With HSE06, we obtain for TiPtAu7 intermetallic (Imm2) a formation energy of -0.13 eV per atom.